DFT results

r2SCAN shifted to the HSE06 gap predicts that monoclinic Cs<sub>3</sub>CuCd<sub>2</sub>F<sub>9</sub> in C2/m, monoclinic has a threshold energy for direct absorption of 1 per micrometer of 5.00 eV, a calculated blueshift of the absorption onset from the bandgap of 0.95 eV, a threshold energy for direct absorption of 10 per micrometer of 6.33 eV, a 589 nm absorption coefficient due to k-conserving transitions of 0.00 per μm and an ideal solar cell efficiency for a 0.5 μm thick absorber with direct absorption only of 0.0 %. DFT (r2SCAN) gives tetragonal ScInGa<sub>2</sub> in P4/mmm, tetragonal an avg. Bader vol. (Sc) of 11.9 Å3, an avg. Bader vol. (In) of 22.3 Å3 and an avg. Bader vol. (Ga) of 20.6 Å3. DFT (r2SCAN) gives orthorhombic VRh<sub>2</sub>Cu in Pmmn, orthorhombic a V<sub>zz</sub> at the V nucleus of 0.45 ×10²¹ V/m², an EFG asymmetry parameter η at the V site of 0.68, a magnitude of C<sub>Q</sub>(V) of 0.571 MHz, a highest-frequency V NQR line of 0.116 MHz, a V<sub>zz</sub> at the Rh nucleus of -3.94 ×10²¹ V/m² and an EFG asymmetry parameter η at the Rh site of 0.10. DFT (r2SCAN) gives ScZrCoIr in F-43m a ⟨q<sub>Bader</sub>⟩(Sc) of 1.58 e, a ⟨q<sub>Bader</sub>⟩(Zr) of 1.59 e, a ⟨q<sub>Bader</sub>⟩(Co) of -0.78 e and a ⟨q<sub>Bader</sub>⟩(Ir) of -2.38 e. DFT (r2SCAN) gives tetragonal RuIr<sub>3</sub>Ga<sub>4</sub> in I4/mmm, tetragonal a real part of the relative permittivity at 633 nm of 3.2 and an imaginary part of the dielectric function at 633 nm of 14. DFT (r2SCAN) gives trigonal ScInTeO<sub>6</sub> in P312, trigonal a d<sub>NN</sub>(Te–O) of 1.94 Å, a d<sub>NN</sub>(In–O) of 2.15 Å and a d<sub>NN</sub>(Sc–O) of 2.16 Å. DFT (r2SCAN) gives Au3Ga in I4/mcm a N(E<sub>F</sub>) including spin-orbit coupling of 0.30 per eV per atom. DFT (r2SCAN) gives monoclinic Pd<sub>2</sub>VSe<sub>4</sub> in C2/m, monoclinic a density of states at the Fermi level of 0.52 per eV per atom.